According to rev-vdW-DF2, the band of the Si-O stretch of OH bonded to Si and Zn (one mode per cell) at the reacting site after the step Zn-O-H* + Hf(NMe2)4 → Zn-O-Hf(NMe2)3* + HNMe2 (earlier: ZnMe2 binds at O-H and loses Me as CH4, then H2O replaces the grafted group's Me with OH, releasing CH4) on SiO$_{2}$(101) (α-cristobalite, 4.9 single silanols/nm²) (simulation cell of 1.6 nm²) (remark: such values missed their lab check in r2SCAN+rVV10; the product may have lower forms) has a wave number (harmonic) of 823 cm⁻¹.